[r²SCAN on HSE06 geometries] alpha-quartz SiO2 (P3221), Tc on Si's site, charge 0, spin 1/2, about C2 symmetry, nucleus: O with 2 Si at 1.62 Å, 3.5 Å from the atom with the most spin, mean of 2 alike (remark: the ground state is unsure): ¹⁷O NQCC = -5.15 MHz, Voronoi spin population of the atom = 0.000 electrons
[r²SCAN on HSE06 geometries] MgO (Fm-3m), Hg on Mg's site, charge -1, spin 1/2, about Oh symmetry, nucleus: O with 5 Mg at 1.93 to 2.12 Å and 1 Hg at 2.36 Å, 2.36 Å from the atom with the most spin, mean of 6 alike: ¹⁷O NQCC = 0.21 MHz, Voronoi spin population of the atom = 0.084 electrons
[r²SCAN on HSE06 geometries] HfO2 (Pca21), Ti on Hf's site next to Zr on Hf's site, charge +1, spin 1/2, about C1 symmetry, nucleus: O with 1 Ti at 1.88 Å, 1 Hf at 2.22 Å and 1 Zr at 2.51 Å, 2.3 Å from the atom with the most spin (remark: a lower, rearranged state exists; the electron may be partly the host's own): ¹⁷O NQCC = -4.95 MHz, Voronoi spin population of the atom = 0.341 electrons
[r²SCAN on HSE06 geometries] α-Al₂O₃ (R3̄c), Ta_Al center, charge 0, spin 1, about C3 symmetry, nucleus: O with 4 Al at 1.86 to 2.00 Å, 3.22 Å from the atom with the most spin, mean of 3 alike: ¹⁷O NQCC = 2.20 MHz, Voronoi spin population of the atom = 0.011 electrons